First-principles data

## Ge DB backed by three Ge atoms near the Ge(001)/GeO$_2$ interface, 1.5 Å into the Ge from interface 2, total charge +1, reaction: Ge-H → bare Ge + H in a nearby bond
r2SCAN + transition-state theory with a kT/h prefactor results
remark: one path at one site in one model; more than one step, with one saddle converged; the products have a lower arrangement; a carrier stays in the bands, so the reacting atoms have another charge; not checked against measurements
zero-point-corrected log10 of the reverse reaction rate in s⁻¹ at 125 °C: 7.1
zero-point-corrected log10 of the reverse reaction rate in s⁻¹ at 400 °C: 9.7

## P21/c monoclinic phase of ZrO$_2$ with Ti dopants occupying 25% of cation sites, stress-free, one quasi-random Zr24Ti8O64 cell
DFT (PBEsol) results
⟨ε^S⟩, static relative permittivity: 24.6
ε$_{min}$^S (static, smallest principal value): 18.7
middle eigenvalue of the static dielectric tensor at fixed strain: 25.2
largest principal static dielectric constant at fixed strain: 29.9

## Ge dangling bond (backed by two Ge and one O) with P in place of the Ge near the interface of SiO2 on Ge(001), 0.6 Å into the Ge from interface 1
HISS results
remark: one site in one model; one charge is only metastable; the same calculation in HSE06 missed its lab check
thermodynamic charge-state transition energy (+2/0) from the top of the germanium valence band: -0.91 eV

## initially bare Ir(111), after adsorbing 3.9 N per nm², 0.76 nm² cell
r2SCAN+rVV10 results
mean Bader charge (added N bonded to 3 Ir, in an hcp hollow): -0.77 e
mean N-Ir bond length (added N bonded to 3 Ir, in an hcp hollow): 1.944 Å

## h-boron nitride (space group P6$_3$/mmc, no. 194), B–H complex (B$_\text{N}$–H$_\text{i}$), at the measured lattice, charge -1, Cs symmetry, local vibrational mode: the only one, mainly a stretch of B-H
hybrid DFT (HSE06) results
harmonic frequency: 2523 cm-1

## cubic diindium trioxide, substitutional As impurity at the O site, charge +1, As relaxed off the site, no free-carrier scattering, 1e20 defects/cm³
HSE06 (partly with r2SCAN force constants) + T-matrix and Boltzmann transport results
remark: the same calculation in r2SCAN missed its lab check on dopants that give free carriers; the defect's scattering is probably a little low
300 K lattice thermal conductivity with phonon MFPs boundary-limited to 20 nm: 3.12 W/(m K)
300 K lattice thermal conductivity with phonon MFPs boundary-limited to 100 nm: 4.65 W/(m K)
300 K lattice thermal conductivity with phonon MFPs boundary-limited to 1000 nm: 7.44 W/(m K)

## gaseous TaCl4(NSi2H6), name: tetrachloro(disilylamido)tantalum
ωB97X-D3(BJ) results
zero point energy (ZPE): 1.738 eV

## Ge-substituted brookite TiO$_2$ (7 Ge replacing Ti per 8 formula units), one quasi-random cell, stress-free
DFT (PBEsol) results
remark: the same calculation in r2SCAN+rVV10 missed its lab check; these methods wrongly put other TiO2 phases below rutile; the brookite cell's phonons weren't tested
total energy with respect to the rutile phase: 128.2 meV per formula unit